{"compound": "V_N–H complex near the Si₃N₄/polar Al₀.₂₅Ga₀.₇₅N interface", "system": "a-Si₃N₄, 1.2 Å from interface 1 on metal-polar Al₀.₂₅Ga₀.₇₅N(0001)", "method": "HSE06 hybrid DFT", "remark": "one site in one model; a metastable level; the passivant doesn't stay bonded at the defect; its depth differs with its charge; this method missed its lab check", "thermodynamic charge transition level ε(+2/+1) referenced to the Al₀.₂₅Ga₀.₇₅N valence band maximum [eV]": 2.49}
{"compound": "an O vacancy with added 2 H near the interface of SiO2 on the polar faces of Al0.25Ga0.75N", "system": "1.0 Å into the amorphous SiO2 from interface 1, the metal face, (0001), of Al0.25Ga0.75N against SiO2", "method": "r2SCAN meta-GGA", "remark": "one site in one model; a metastable level in HSE06; the same calculation in HSE06 missed its lab check", "thermodynamic charge transition level ε(+2/+1) referenced to the Al₀.₂₅Ga₀.₇₅N valence band maximum [eV]": 2.63, "thermodynamic charge transition level ε(+1/0) referenced to the Al₀.₂₅Ga₀.₇₅N valence band maximum [eV]": 0.30}